Al4As3Sb (space group R3m), (11-20) surface, 10.4 Å film | DFT (PBE) | average nearest-neighbor distance ⟨d_NN⟩: 2.492 angstrom | film thickness measured between the outermost atomic centers: 9.384 angstrom | shortest interatomic distance: 2.442 angstrom